Calculated properties

MnSe (P3̄m1), ε_biax = -1% in the (0001) plane
functional: LDA+U
magnetic moment: 0.0 μB/atom

Fe3Co3Ni (I4mm), +1.2% biaxial strain in the (110) plane
functional: r2SCAN
magnetic moment: 2.1 μB/atom

Co (Fm-3m), -2% uniaxial strain along [001]
functional: HSE06
magnetic moment: 1.8 μB/atom
lab value: unstrained Co (fcc, Fm-3m): saturation moment per atom = 1.8 μB

FeAuPdMn (I4̄m2)
functional: OFR2
magnetic moment: 0.2 μB/atom

CoRh (P3̄m1)
functional: PBEsol+SOC
magnetic moment: 0.9 μB/atom

CrCu₂ZnN (P4/mmm), ε_biax = -1.5% in the (001) plane
functional: HSE06
magnetic moment: 0.6 μB/atom

TiVO3 (R3c)
functional: vdW-DF2
magnetic moment: 0.0 μB/atom

CmS₂ (Fm3̄m)
functional: LDA
magnetic moment: 2.0 μB/atom

ZrCo₇ (P6̄m2), lattice parameters set to TiCo₇ values
functional: PBEsol
magnetic moment: 1.0 μB/atom

Fe₆NiPtN₂ (P4/mmm), P4/mmm atomic arrangement with 33% mixed pairs
functional: HSE06
magnetic moment: 1.8 μB/atom

HfNiAgAl (F-43m), on the lattice of TiNiAgAl
functional: r2SCAN
magnetic moment: 0.0 μB/atom

Ta₅VCo₁₀ (Immm), ε_biax = +1.5% in the (001) plane
functional: PBEsol
magnetic moment: 0.1 μB/atom

CaMnAsH (P4/nmm), P = 5 GPa
functional: PBEsol
magnetic moment: 0.4 μB/atom

MnNi₃Co (I4mm)
functional: PBEsol
remark: doubtful: the cells may be in different spin or electronic states, so their differences needn't come from the stated change
magnetic moment: 1.4 μB/atom

magnetite (Fe₃O₄) (Fd3̄m), +2% axial strain along [110] at fixed cross-section
functional: PBEsol
magnetic moment: 0.6 μB/atom
lab value: unstrained Fe3O4 (Fd-3m): saturation moment per atom = 0.586 μB (approximate)

Cr₂ZrS₄ (C2/m), spins antiparallel between neighbouring (001) planes
functional: PBEsol
magnetic moment: 0.0 μB/atom

Ca₂RuO₄ (Cmce), P = 8 GPa
functional: PBEsol
magnetic moment: 0.1 μB/atom

RaCr₂Bi₂ (I4/mmm), ε_biax = +2% in the (110) plane
functional: PBEsol
magnetic moment: 0.0 μB/atom

MnFeCo₃Ni₃ (Cccm), ε_biax = +1% in the (001) plane
functional: HSE06
magnetic moment: 1.9 μB/atom

C₁₄H₂₀MnN₂S₁₀ (P1̄)
functional: HSE06+D3(BJ)
magnetic moment: 0.1 μB/atom

MnBiO₄ (I4₁/amd), up-up-down-down antiferromagnetic order
functional: PBEsol
magnetic moment: 0.0 μB/atom

PdPtFe₆ (P6̄m2)
functional: PBEsol
remark: doubtful: it relaxed to a cell whose proportions differ from the given one's by over 8%
magnetic moment: 0.8 μB/atom

TiCo2P2 (I4/mmm)
functional: HSE06
magnetic moment: 0.3 μB/atom

UPt4B (P6/mmm), +0.5% biaxial strain in the (11-20) plane
functional: HSE06
remark: doubtful: the cells may be in different spin or electronic states, so their differences needn't come from the stated change
magnetic moment: 0.4 μB/atom

Co4Au5In (P4/mmm)
functional: LDA (VWN)
magnetic moment: 0.6 μB/atom

Rb3CrTe4 (I-43m), -1.5% biaxial strain in the (001) plane, other dimensions held
functional: PBEsol
magnetic moment: 0.1 μB/atom

CoPtBr₆ (C2/m), spins antiparallel between neighbouring (110) planes
functional: PBEsol+SOC
magnetic moment: 0.0 μB/atom

Pt₂Cu₂Mn (R3̄m), lattice parameters set to Pt₂Cu₂Al values
functional: HISS
magnetic moment: 0.9 μB/atom

Co3Pt4Cu5 (P3m1), -0.75% uniaxial strain along [11-20]
functional: HSE06
magnetic moment: 0.6 μB/atom

VMnCoPt (Pmmm)
functional: PBEsol+SOC
remark: doubtful
magnetic moment: 0.3 μB/atom

Ca₂FeO₃Br (P4/nmm)
functional: HISS
remark: not the ground state
magnetic moment: 0.7 μB/atom

Mn₃Co₂PtCu₂ (Fmm2)
functional: r2SCAN
remark: doubtful: it relaxed to a cell whose proportions differ from the given one's by over 8%
magnetic moment: 0.0 μB/atom